Simulation summary

Calculations on ZnInCsSe<sub>2</sub> (space group Cmme) with r2SCAN+D4 (remark: doubtful) yield a harmonic mean of the directional hole effective masses of 0.143 mₑ.
With PBEsol, we obtain for BaSrCaPbSe4 (space group P-1) (P-1 order) (remark: doubtful: it relaxed to a cell whose proportions differ from the given one's by over 8%) a harmonic mean of the directional hole effective masses of 0.601 mₑ and a ΔE relative to the P2/m configuration of -11.61 meV atom⁻¹.
Calculations on FrCsAu6Se4 (space group C2/m) (+2.4% biaxial strain in the (010) plane, other dimensions held) with PBEsol yield a harmonic mean of the directional hole effective masses of 0.464 mₑ, an energy relative to the unstrained structure of 2.673 meV atom⁻¹ and an average in-plane stress (tensile positive) of 0.567 GPa.
With LDA, we obtain for AlInS<sub>3</sub> (space group P6<sub>3</sub>/mmc) ((10-10) biaxial strain, ε = +2%) (remark: doubtful) a harmonic mean of the directional hole effective masses of 0.932 mₑ.
Calculations on TaNi<sub>2</sub>ScO<sub>6</sub> (space group R3) with r2SCAN (remark: doubtful) yield a harmonic mean of the directional hole effective masses of 3.796 mₑ.
With PBEsol, we obtain for Na8AgAuBr6 (space group Immm) a harmonic mean of the directional hole effective masses of 0.467 mₑ.
With PBEsol, we obtain for MgHgCdSe3 (space group P3m1) (remark: doubtful: the gap is so narrow that the bands may be inverted) a harmonic mean of the directional hole effective masses of 0.111 mₑ.
Calculations on Ba2GaSbO6 (space group Fm-3m) with PBEsol (remark: doubtful) yield a harmonic mean of the directional hole effective masses of 0.969 mₑ.
With r2SCAN, we obtain for MgCd4S3Te2 (space group R3m) a harmonic mean of the directional hole effective masses of 0.356 mₑ.
With HSE06, we obtain for SrPbO3 (space group R-3c) (remark: doubtful) a harmonic mean of the directional hole effective masses of 0.822 mₑ.
Calculations on NaMg2InSe4 (space group Ama2) with PBEsol (remark: doubtful) yield a harmonic mean of the directional hole effective masses of 0.868 mₑ.
With r2SCAN, we obtain for Ag<sub>2</sub>CeK<sub>2</sub>S<sub>4</sub> (space group C2/m) (-4.5% [001] uniaxial strain) (remark: doubtful) a harmonic mean of the directional hole effective masses of 1.071 mₑ.
Calculations on MgZnSe<sub>2</sub> (space group Pmc2<sub>1</sub>) with PBEsol yield a harmonic mean of the directional hole effective masses of 0.378 mₑ, a polycrystalline shear modulus in the Voigt-Reuss-Hill approximation of 19.31 GPa, a Hill-averaged Young's modulus of 51.92 GPa, a VRH Poisson's ratio of 0.344 and a polycrystalline longitudinal sound velocity of 4.381 km/s.
Calculations on CdBe4S3Te2 (space group Imm2) with HLE16 yield a harmonic mean of the directional hole effective masses of 0.556 mₑ.
Calculations on LuZnF5 (space group C2/c) with PBEsol (remark: doubtful) yield a harmonic mean of the directional hole effective masses of 1.509 mₑ.
Calculations on Cd2Pb4Se3S3 (space group P1) (on the lattice of Cd2Hg4Se3S3) with r2SCAN (remark: doubtful) yield a harmonic mean of the directional hole effective masses of 0.671 mₑ.
Calculations on CrCsTeO<sub>6</sub> (space group P312) (P = 5 GPa) with HSE06 (remark: doubtful) yield a harmonic mean of the directional hole effective masses of 1.841 mₑ.
Calculations on Ba2HfSe4 (space group P21/m) (+3.38% shear strain between [100] and [010]) with r2SCAN (remark: doubtful) yield a harmonic mean of the directional hole effective masses of 1.421 mₑ.
Calculations on C<sub>10</sub>H<sub>10</sub>Ru (space group Pnma) (applied [100]–[001] shear of +4.5%) with rVV10 (remark: doubtful: the cell isn't fully relaxed) yield a harmonic mean of the directional hole effective masses of 4.767 mₑ, an energy relative to the unstrained structure of 0.594 meV atom⁻¹ and a shear stress of 0.450 GPa.
With vdW-DF-cx, we obtain for MgScInSiO6 (space group R3) (on the lattice of MgAlInSiO6) (remark: doubtful) a harmonic mean of the directional hole effective masses of 2.923 mₑ.
Calculations on AlGa<sub>2</sub>As<sub>3</sub> (space group Cm) with r2SCAN yield a harmonic mean of the directional hole effective masses of 0.194 mₑ and a configurational energy relative to the ordered Cmc21 structure containing 33% unlike pairs of 0.568 meV atom⁻¹.
Calculations on SnGaO<sub>3</sub> (space group P-31m) with r2SCAN yield a harmonic mean of the directional hole effective masses of 0.818 mₑ, a polycrystalline shear modulus in the Voigt-Reuss-Hill approximation of 41.46 GPa, a Hill-averaged Young's modulus of 110.4 GPa, an elastic constant C<sub>11</sub> of 222.1 GPa and an elastic constant C<sub>12</sub> of 84.88 GPa.
Calculations on Ge<sub>2</sub>H<sub>6</sub>O<sub>2</sub>S (space group Cmcm) with MGGAC yield a harmonic mean of the directional hole effective masses of 1.697 mₑ.
Calculations on AgCuSc<sub>2</sub>O<sub>4</sub> (space group C2/m) (P = 3 GPa) with r2SCAN yield a harmonic mean of the directional hole effective masses of 1.312 mₑ.
Calculations on BaCdTiSe4 (space group P21/m) (+2% biaxial strain in the (100) plane) with EV93 yield a harmonic mean of the directional hole effective masses of 1.310 mₑ.
Calculations on MnBeS<sub>2</sub> (space group I-42d) with WC yield a harmonic mean of the directional hole effective masses of 1.352 mₑ and a maximum site-projected spin moment of 3.827 μ_B.
Calculations on AlNaSe<sub>2</sub> (space group I-42d) (+1.6% [110] uniaxial strain) with r2SCAN yield a harmonic mean of the directional hole effective masses of 0.635 mₑ, an energy relative to the unstrained structure of 0.219 meV atom⁻¹ and an axial stress under uniaxial loading (tensile positive) of 0.163 GPa.
With rVV10, we obtain for C<sub>16</sub>H<sub>12</sub>Te<sub>2</sub> (space group P2<sub>1</sub>/c) (remark: doubtful: the cell isn't fully relaxed) a harmonic mean of the directional hole effective masses of 2.463 mₑ.
Calculations on AlLaSiO<sub>5</sub> (space group C2/c) with PBEsol (remark: doubtful) yield a harmonic mean of the directional hole effective masses of 2.974 mₑ.
With HSE06, we obtain for C10H14N4NiO10 (space group P-1) (at 6 GPa) (remark: doubtful) a harmonic mean of the directional hole effective masses of 4.282 mₑ.
Calculations on NbNaS<sub>2</sub> (space group P-6m2) ((0001) biaxial strain, ε = -1%) with HLE17 yield a harmonic mean of the directional hole effective masses of 0.864 mₑ.
Calculations on NaSnBr3 (space group P1) with rev-vdW-DF2 yield a harmonic mean of the directional hole effective masses of 2.344 mₑ and a ΔE relative to the Cmc21 configuration of -3.641 meV atom⁻¹.